Calculated properties

crystal	space group	system	method	remark	substitution energy E_sub [eV]
Ta2CN	Pmma	hydrogen substituting for nitrogen, substituted fraction x = 1/8	MACE-MPA-0 (machine-learned potential)	-	2.37
magnesite (MgCO3)	R-3c	H substituting for O, 1 in 18	MACE-MPA-0+D3(BJ) (machine-learned potential)	-	4.60
NbWSe2Te2	P-6m2	phosphorus substituting for selenium, substituted fraction x = 1/8	r2SCAN	doubtful: it includes the strain energy of another functional's geometry	1.10
CoAl2O4	Fd-3m	Zn substituting for Co, 1 in 4	PBEsol	-	-2.10
Ge2SiC	P-4m2	phosphorus substituting for silicon, substituted fraction x = 1/8	r2SCAN	-	-0.35
maslovite (PtBiTe)	-	chlorine substituting for tellurium, substituted fraction x = 1/8	LDA	doubtful: it includes the strain energy of another functional's geometry	-0.05
phase III KNO3	-	sodium substituting for potassium, substituted fraction x = 1/7	MACE-MPA-0 (machine-learned potential)	-	0.56
BaTiO3	Pm-3m	tin substituting for titanium, substituted fraction x = 1/8	PW91	doubtful: it includes the strain energy of another functional's geometry	5.42
Ti2TaNbRu4	R-3m	tungsten substituting for niobium, substituted fraction x = 1/4	r2SCAN+rVV10	doubtful: it includes the strain energy of another functional's geometry	1.32
CaAl2Ge2	P-3m1	gallium substituting for aluminum, substituted fraction x = 1/12	PBE	-	0.20
WTe2	-	Re substituting for W in a sheet, 1 in 12	PBE	doubtful: it includes the strain energy of another functional's geometry	1.02
Cu2ScGaO4	P-3m1	mercury substituting for scandium, substituted fraction x = 1/4	PET-OMat-S (machine-learned potential)	-	9.21
ordered Hg0.5Cd0.5S	P6_3mc	tellurium substituting for sulfur (next to 3 Cd and 1 Hg), substituted fraction x = 1/16	PBEsol	-	0.65
rutile SnO2	P42/mnm	Cl substituting for O, 1 in 32	r2SCAN+D3(BJ)-ATM	doubtful	3.84
ordered WSe0.25Te1.75	P3m1	antimony substituting for tungsten (site 2 of 4), substituted fraction x = 1/12	optB88-vdW	doubtful: it includes the strain energy of another functional's geometry	2.21
MoN	P6_3/mmc	bismuth substituting for molybdenum (site 1 of 2), substituted fraction x = 1/16	PW91	doubtful: it includes the strain energy of another functional's geometry	6.24
W6Re	P-1	manganese substituting for rhenium, substituted fraction x = 1/4	PBEsol	-	0.07
cubic perovskite BaRuO3	Pm-3m	Rb substituting for Ba, 1 in 7	PBEsol	-	3.12
Cd3SeTe2	P3m1	phosphorus substituting for selenium (site 2 of 2), substituted fraction x = 1/6	r2SCAN	-	2.17
tetragonal TlInSe2	I4/mcm	Sn substituting for In, 1 in 8	LDA	-	1.03
InGa2AlO6	R3	titanium substituting for indium, substituted fraction x = 1/4	PBEsol	-	-2.65
NiAl	R-3m	Au substituting for Ni, under +1.6% of biaxial strain in the (0001) plane ({111} on the underlying cubic axes), 1 in 16	SevenNet-l3i5 (machine-learned potential)	-	0.48
Ta2SSe3	P3m1	Br substituting for Se (site 3 of 3), 1 in 12	PET-MAD-S 1.6 (machine-learned potential)	doubtful: it includes the strain energy of another functional's geometry	-0.34
Mn6Ni16P7	Fm-3m	sulfur substituting for phosphorus (site 1 of 2), substituted fraction x = 1/7	SevenNet-0 (machine-learned potential)	-	1.73